{"formula": "Sc6CuSe2", "sg": "P-62m", "xc": "MACE-MPA-0 (machine-learned potential)", "formation enthalpy [eV atom⁻¹]": -0.72}
{"formula": "Al₂K₂SSeTe₂", "sg": "C2, no. 5", "xc": "PBEsol+D3(BJ)", "remark": "doubtful: it relaxed to a cell whose proportions differ from the given one's by over 8%", "formation enthalpy [eV atom⁻¹]": -0.98}